First-principles data

Task: estimate the r²SCAN result for a C_i center in cobalt monosilicide (CoSi) (P213) (other low-energy C site, coordination shell 3 Co + 3 Si, distance to nearest ideal Si position 1.77 Å).
Answer: shortest C-Co interatomic distance 1.86 angstrom and shortest C-Si interatomic distance 1.91 angstrom